Simulation summary

We ran r²SCAN+rVV10 on TaCl5 adsorbed on Si(100)-(2×1), with one NH2 and one H on each dimer, and every NH2 on the same side of the row (coverage 0.85 per nm², intact) and found that its deformation energy of the surface is 0.39 eV, its molecular deformation energy on adsorption is 0.48 eV, its interaction energy of the deformed adsorbate and surface is -2.49 eV, its nonlocal dispersion component of E_ads is -0.45 eV, its change in vibrational zero-point energy (ZPE) due to adsorption is 0.02 eV and its harmonic wavenumber of the highest-frequency adsorbate mode is 388 cm-1. We ran r²SCAN+rVV10 on PCl₃ on the hydroxylated (-111) facet of monoclinic-phase HfO₂ bearing both terminal (2.3 nm⁻²) and bridging (2.3 nm⁻²) OH (undissociated, 0.76 molecules/nm²) (remark: at best metastable, as a reacted form is lower in r2SCAN+rVV10) and found that its deformation energy of the surface is 0.08 eV, its molecular deformation energy on adsorption is 0.08 eV, its interaction energy of the deformed adsorbate and surface is -1.07 eV, its nonlocal dispersion component of E_ads is -0.42 eV, its change in vibrational zero-point energy (ZPE) due to adsorption is 0.02 eV and its harmonic wavenumber of the highest-frequency adsorbate mode is 473 cm-1. When atomic F adsorbed on fluorinated α-Al2O3(0001), with 15.3 bridging F per nm² (0.73 adsorbates per nm²) is calculated with r²SCAN+rVV10 (remark: the gap nearly closes, so it's sensitive to the cell and method; a bond of the surface opens), the deformation energy of the surface is 5.52 eV, the interaction energy of the deformed adsorbate and surface is -6.43 eV, the nonlocal dispersion component of E_ads is 0.01 eV, the change in vibrational zero-point energy (ZPE) due to adsorption is 0.06 eV and the harmonic wavenumber of the highest-frequency adsorbate mode is 917 cm-1. We ran r²SCAN+rVV10 on Ti(OMe)4 adsorbed on α-cristobalite SiO2(101) with 2.4 OSiMe3 and 2.4 OH per nm² (coverage 0.61 per nm², intact) (remark: one of several forms of this termination) and found that its deformation energy of the surface is 0.24 eV, its molecular deformation energy on adsorption is 0.08 eV, its interaction energy of the deformed adsorbate and surface is -1.27 eV and its nonlocal dispersion component of E_ads is -0.60 eV.